Computed values

With GFN1-xTB (tight binding), we obtain for Ge9Si in I-4 (remark: without LO-TO splitting) a highest zone-center phonon frequency of 298 cm⁻¹.

Calculations on Ge2IrNi3Si2 in Pm, no. 6 with PET-OMat-S (machine-learned potential) (remark: without LO-TO splitting) yield a highest zone-center phonon frequency of 384 cm⁻¹.

With PET-MAD-S 1.6 (machine-learned potential), we obtain for CuInW2S8 in C2/c (remark: without LO-TO splitting) a highest zone-center phonon frequency of 469 cm⁻¹.

Calculations on AuGa5La3 in P-62m, no. 189 with PET-OMat-S (machine-learned potential) (remark: without LO-TO splitting) yield a highest zone-center phonon frequency of 156 cm⁻¹.

With GGA-PBEsol, we obtain for NpS in Fm-3m (remark: without LO-TO splitting) a highest zone-center phonon frequency of 307 cm⁻¹.

With SevenNet-0 (machine-learned potential), we obtain for Co2PtSi4Ti in Pm, no. 6 (remark: without LO-TO splitting) a highest zone-center phonon frequency of 406 cm⁻¹.

With SevenNet-0 (machine-learned potential), we obtain for PbCdSn2S4 in I4/mmm (remark: without LO-TO splitting) a highest zone-center phonon frequency of 226 cm⁻¹.

Calculations on Al2CuTi3 in P-3m1, no. 164 with MACE-MPA-0 (machine-learned potential) (remark: without LO-TO splitting) yield a highest zone-center phonon frequency of 320 cm⁻¹.

Calculations on CoNi6Pd5 in Pmm2, no. 25 with MACE-MPA-0 (machine-learned potential) (remark: without LO-TO splitting) yield a highest zone-center phonon frequency of 268 cm⁻¹.

With r²SCAN, we obtain for cubic perovskite KO3U (remark: doubtful; without LO-TO splitting) a highest zone-center phonon frequency of 442 cm⁻¹.

Calculations on NiZn2Al in P63/mmc with PET-OMat-S (machine-learned potential) (remark: without LO-TO splitting) yield a highest zone-center phonon frequency of 340 cm⁻¹.

With rVV10, we obtain for Br8C10 in P2_1/c, no. 14 (remark: without LO-TO splitting) a highest zone-center phonon frequency of 1484 cm⁻¹.

Calculations on NTiW in P4/nmm, no. 129 with HSE03 (remark: without LO-TO splitting) yield a highest zone-center phonon frequency of 661 cm⁻¹.

With MACE-MPA-0 (machine-learned potential), we obtain for CrFe2Te4 in C2/m (remark: without LO-TO splitting) a highest zone-center phonon frequency of 189 cm⁻¹.

With BEEF-vdW, we obtain for GeN8PbSi4 in I-4, no. 82 (remark: without LO-TO splitting) a highest zone-center phonon frequency of 957 cm⁻¹.

Calculations on AlInO3 in R3c, no. 161 (under biaxial strain of -1.5% in the (0001) plane, other dimensions fixed) with r²SCAN (remark: without LO-TO splitting) yield a highest zone-center phonon frequency of 731 cm⁻¹.